Simulation summary

Crystal, Symmetry, Case, Method, Remark, Result
VMnIrAu, Pmmm, -, PBEsol, doubtful, magnetic moment 0.43 μB per atom
Ta₃Pd, #223, -, EAM (force field), -, bulk modulus 178 GPa
In3Ga2P2Sb3, R3m, -, PBEsol, -, formation energy -0.07 eV per atom
Na2InScSe4, I-4, -, N12-SX, doubtful: it relaxed to a cell whose proportions differ from the given one's by over 8%, calculated smallest direct gap 3.405 eV
AuCuF₆, #148, -, r2SCAN, doubtful, lattice constant c 13.77 Å
GaAl₂BN₄, #44, -, LDA, -, electron effective mass 0.31 electron masses
Hg2CdSeTe2, P3m1, -, Stillinger-Weber (force field), -, shear modulus (Hill average) 18.17 GPa; Young's modulus (Hill average) 48.13 GPa; elastic constant C11 71.81 GPa; elastic constant C12 33.07 GPa; elastic constant C13 31.39 GPa; elastic constant C33 75.73 GPa
NbTa₇, #123, -, MACE-MPA-0 (machine-learned potential), -, volume 18.3 Å³ per atom
PdTeBr, C2/m, -, MS2, doubtful, hole mass (harmonic mean over directions) 1.159 m_e
V₃WCN₂, #44, +1.2% biaxial strain parallel to (010), PET-OMAD-S (machine-learned potential), -, "energy relative to the unstrained cell 5.664 meV/atom; mean in-plane stress, positive in tension 7.544 GPa"
Cr₃Sn, #223, -, MACE-MPA-0 (machine-learned potential), without LO-TO splitting, highest zone-center phonon 224 cm⁻¹
MgCdSTe, R3m, -, PBEsol, -, hole mass (harmonic mean over directions) 0.264 m_e; shear modulus (Hill average) 14.85 GPa; Young's modulus (Hill average) 40.22 GPa; elastic constant C11 70.55 GPa; elastic constant C12 34.92 GPa
Si₃GeSn₂, #156, -, mBEEF, doubtful: it includes the strain energy of another functional's geometry, formation energy 0.18 eV per atom
Fe₁₀Si, #12, FM state, mBEEF, -, density of states within about 0.4 eV of the Fermi level 0.625 states/eV per atom; spin polarisation near the Fermi level -13.20 %; largest spin moment on one atom 2.463 μB
NaLiZnTe₂, #119, -, HSE06, -, calculated band gap 2.06 eV
lapieite (CuNiSbS₃), -, +1% biaxial strain parallel to (001), r2SCAN, -, electron effective mass 0.57 electron masses